Computed values

compound  space group  functional  result
GeLi2S4Zr  No. 10  r²SCAN  effective hole mass along a direction tilted 2° from the c axis 0.20 m₀; m*$_{h}$,b 0.82 m₀; m* of holes at 2° from the normal to (100) 1.9 m₀
potassium zinc neptunium sulfide (KZnNpS$_{3}$)  Cmcm  r²SCAN+rVV10  net spin moment 0.67 μ_B/atom
yttrium gallium germanide (Y$_{4}$GaGe$_{3}$)  Pmm2  r²SCAN  incompressibility 83 GPa
In$_{2}$TeS$_{4}$  I4/m  r²SCAN+rVV10  DOS effective mass m$_{d}$* of the conduction band 0.79 m₀; CB effective density of states at 300 K 1.8e+19 cm⁻³; ΔE to next CB 0.93 eV; effective mass of a hole (m*$_{h}$) 2.4 m₀; m$_{dh}$* 6.5 m₀; N$_{v}$ at 300 K 4.1e+20 cm⁻³
intermetallic Ca$_{2}$Ag$_{3}$Ga$_{2}$  C2/m  r²SCAN  incompressibility 58 GPa
FeH2Cl2  Cccm  r²SCAN+U+rVV10  a-axis hole mass m$_{h}$,a 2.8 m₀; m*$_{h}$,∥c 5.3 m₀; m*$_{h}$,b 25 m₀
LiPaPN  P4/nmm  r²SCAN  volume per atom 15.7 A^3/atom
Ca3EuBr8  R-3m  r²SCAN+rVV10  number of electrons in occupied 5d states per Eu atom 1.2; number of electrons in occupied 4f states per Eu atom 7.0; Eu 4f-band center vs. VBM (occupied states) -0.15 eV; number of electrons in occupied 4p states per Br atom 5.6; Br 4p-band center vs. VBM (occupied states) -4.73 eV
intermetallic CaAgGa  Pnma  r²SCAN  plasma frequency ω$_{p}$ 4.03 eV; rms electron group velocity at E$_{F}$ 5.46 ×10⁵ m/s; bulk resistivity × electron mean free path 18.2 ×10⁻¹⁶ Ω m²; ħω_p,min 3.35 eV; maximum plasma frequency 4.33 eV; product of resistivity and electron mean free path along the most favourable axis 15.3 ×10⁻¹⁶ Ω m²
titanium niobium gold carbide (Ti$_{2}$NbAuC)  P4/mmm  r²SCAN  C$_{abs}$/V of a small sphere in water (400–700 nm) 13 μm²/μm³; C$_{abs}$/V of a small sphere in water (700–1350 nm) 4.1 μm²/μm³
C$_{10}$H$_{15}$Cl$_{2}$CrO  P$\bar{1}$  r²SCAN+rVV10  net spin moment 0.03 μ_B/atom
intermetallic ScCo$_{2}$  Fd$\bar{3}$m  r²SCAN+SOC  Sc orbital moment for magnetization along the a axis -0.011 μ_B; Co orbital moment for magnetization along the a axis 0.076 μ_B
TlTiWO5F  Ima2  r²SCAN  ΔH$_{f}$ -2.57 eV/atom
cesium antimonide (Cs$_{3}$Sb)  P6$_{3}$/mmc  r²SCAN+rVV10  number of electrons in occupied 5p states per Cs atom 6.0; Cs 5p-band center vs. VBM (occupied states) -10.01 eV; number of electrons in occupied 5s states per Sb atom 1.8; Sb 5s-band center vs. VBM (occupied states) -7.20 eV; number of electrons in occupied 5p states per Sb atom 4.8; Sb 5p-band center vs. VBM (occupied states) -0.43 eV
Sr4(CN2)N2  Pnma  r²SCAN  incompressibility 51 GPa
Cu2MnSbO4  P-3m1  r²SCAN+U  net spin moment 0.50 μ_B/atom
scandium cobalt iridium silicide (Sc$_{2}$CoIr$_{3}$Si$_{4}$)  P$\bar{4}$m2  r²SCAN  DOS at E$_{F}$ with SOC 0.58 per eV per atom; cohesion energy calculated with SO coupling 5.96 eV/atom
intermetallic ZrPd$_{12}$Sn$_{3}$  P4/mmm  r²SCAN  Zr 4d partial density of states at the Fermi level per eV per Zr atom 0.34; Pd 4d partial density of states at the Fermi level per eV per Pd atom 0.12; Sn 5s partial density of states at the Fermi level per eV per Sn atom 0.047; Sn 5p partial density of states at the Fermi level per eV per Sn atom 0.33
intermetallic Zr$_{3}$Cu$_{3}$Al$_{2}$  P$\bar{6}$2m  r²SCAN  volume per atom 17.1 A^3/atom
intermetallic Zr$_{2}$Mo$_{3}$Co  R$\bar{3}$m  r²SCAN  highest spin moment in any atom-centred sphere 1.57 μ_B
intermetallic AgAu$_{4}$Ga  Imma  r²SCAN  Ag 4d partial density of states at the Fermi level per eV per Ag atom 0.051; Au 5d partial density of states at the Fermi level per eV per Au atom 0.090; Ga 4s partial density of states at the Fermi level per eV per Ga atom 0.16; Ga 4p partial density of states at the Fermi level per eV per Ga atom 0.35
intermetallic ScSn$_{2}$  I4$_{1}$/amd  r²SCAN  ε′(633 nm) -5.0; dielectric loss factor ε″ at 633 nm wavelength 24
intermetallic La$_{4}$Rh$_{3}$Cu  Pmm2  r²SCAN  shortest Rh–Cu distance 2.70 Å; shortest La–Rh distance 2.89 Å
strontium nickel boride (SrNi$_{5}$B$_{2}$)  Immm  r²SCAN  ε$_{2}$^inter(3 eV) 12; ε$_{2}$^inter(5 eV) 4.8